(Mg, Zr)-codoped w-AlN with Mg on 4.17% and Zr on 4.17% of cation sites (stress-free, one quasi-random Al44Mg2Zr2N48 cell) was studied in DFT-r2SCAN, where its κ_⊥ (static, perpendicular to c, fixed strain) equals 8.16 and its static dielectric constant along c at fixed strain equals 9.99.

Within harmonic transition-state theory on RPBE//rev-vdW-DF2, the reaction NH2* + NH* → NH3* + N* on N/Ti-terminated TiN(100) is found to have a log10 k_fwd (s⁻¹ per site, unit coverages) at 200 °C of -1.9, a log10 k_fwd (s⁻¹ per site, unit coverages) at 300 °C of 0.4 and a log10 k_fwd (s⁻¹ per site, unit coverages) at 400 °C of 2.0.

Cr on Si's site in β-Si3N4 (P63/m) (charge -1, spin 3/2, about Cs symmetry, nucleus: Si with 4 N at 1.70 to 1.75 Å, 3.13 Å from the atom with the most spin, mean of 2 alike) was studied in r2SCAN on HSE06 geometries, where its spin density integrated over the atom's Voronoi cell equals 0.010 electrons.

Within r2SCAN+rVV10, one H2 molecule in densified a-SiO2 (at one cell's lowest site, centred 2.7 Å from the nearest atom of the undisturbed glass, closest contact H to O 2.47 Å, at rest) (remark: the glass is a bond-switching model) is found to have a harmonic wavenumber ν̃ of the highest-frequency guest mode in a rigid glass matrix of 4370 cm^-1, a 2nd highest guest harmonic frequency in the frozen-host approximation of 410 cm^-1, a harmonic vibrational frequency of the guest's 3rd highest mode with the glass atoms frozen of 380 cm^-1, a harmonic vibrational frequency of the guest's 4th highest mode with the glass atoms frozen of 240 cm^-1, a harmonic vibrational frequency of the guest's 5th highest mode with the glass atoms frozen of 220 cm^-1 and a harmonic vibrational frequency of the guest's 6th highest mode with the glass atoms frozen of 140 cm^-1.

Br⁻ formation via the gas-phase ion-pair process VBr + e → Br⁻ + V⁺ + e was studied in ωB97M-V//ωB97X-D3(BJ) (remark: not checked against measurements), where its minimum energy thermochemically required for the reaction at 0 K equals 6.99 eV.

Within DFT-r2SCAN, a Si dangling bond (backed by three O) near the interface of SiO2 on the polar faces of 4H-SiC (4.6 Å into the amorphous SiO2 from interface 1, the Si face, (0001), of 4H-SiC against SiO2) (remark: one site in one model; one charge is only metastable; the same calculation in HSE06 missed its lab check) is found to have a (0/-1) charge transition level above the VBM of 4H-SiC of 2.72 eV.

Within DFT-PBEsol, germanium in an interstitial position (Ge_i) in InGaZnO4 (P2/m, No. 10) (with its cations ordered, in the lowest form on its migration path) (remark: a rival form or path lies close; not checked against measurements) is found to have a relaxation volume at charge +2, Fermi level at the top of the valence band of 28.9 Å3 and a relaxation volume (charge state +2, electron reservoir at the CBM) of 35.5 Å3.

a shorted capacitor of wurtzite Al0.67Sc0.33N (0001) between Al(111) electrodes (8 cation planes thick, ordered alloy with zigzag chains of the rarer cation, fcc Al strained to fit the film, abrupt single-domain model, with 1/3 N added for each outermost cation at its top interface, polarized toward the top interface) was studied in r2SCAN+rVV10 (remark: not checked against measurements), where its mean out-of-plane polar cation–anion off-centring in the bulk material equals 0.50 Å.

Within r2SCAN+rVV10, a shorted capacitor of polar (Pca21) Hf0.5Zr0.5O2 (001) between Mo(110) electrodes (8 cation planes thick, ordered alloy, bcc Mo strained to fit the film, abrupt single-domain model, polarization counted from cubic fluorite, polarized from bottom to top, with one O vacancy between cation planes 5 and 6 from the bottom, on a site that is threefold in the bulk, one per 79 Å², neutral cell, planes counted from the interface that the polarization points away from) (remark: not checked against measurements; the defect is spread over several sites) is found to have an average cation charge from Bader analysis in cation layer 1 of 2.41 e, an average cation charge from Bader analysis in cation layer 2 of 2.67 e, an average cation charge from Bader analysis in cation layer 3 of 2.67 e, an average cation charge from Bader analysis in cation layer 4 of 2.67 e, an average cation charge from Bader analysis in cation layer 5 of 2.67 e and an average cation charge from Bader analysis in cation layer 6 of 2.66 e.

the transition state of the gas-phase reaction HfCpCl3 + Si(NH2)4 → Hf(NHSi(NH2)3)CpCl2 + HCl (singlet path; second reactant: a molecular model of an amino group; surface modeled: silicon nitride) was studied in ωB97X-D3(BJ) (remark: another of the model's groups binds in the highest saddle, which may lie too low), where its Hf···Cl separation in the bond undergoing cleavage equals 3.66 Å, its Mayer bond order of the breaking Hf–Cl bond equals 0.17, its H···N separation in the bond undergoing cleavage equals 1.56 Å, its Mayer bond order of the breaking H–N bond equals 0.17, its incipient Hf–N bond distance equals 2.14 Å and its Mayer bond order (MBO) of the Hf–N bond being formed equals 0.79.

An F atom (in C5HF6O2; bonded to C; F-C 1.33 Å; one of 2 alike) of reacted hexafluoroacetylacetone (enol) (split into C5HF6O2 (on Hf) and H (on O)) on bare, unpassivated (-111) surface of the monoclinic polymorph of HfO2 (coverage 0.76 per nm²) was studied in HSE06 ΔSCF on r2SCAN+rVV10 geometries (remark: not checked against measurements; other products may be lower), where its F 1s core-level shift vs. C-bonded F lying 1.34 Å from its non-hydrogen neighbour in gaseous Hhfac equals -0.45 eV.

Within r2SCAN+rVV10, one Cs atom on defect-free freestanding single-layer 1H-WSe2 (remark: this method missed its lab check) is found to have an E_ads at the most favorable site, referenced to the isolated atom, positive for binding of 1.46 eV, a transition-state energy relative to the isolated atom, for passage through the sheet of 10.16 eV, an energy at the most stable site relative to bulk Cs of -0.68 eV and an energy at the through-sheet saddle point with respect to bulk cesium of 10.94 eV.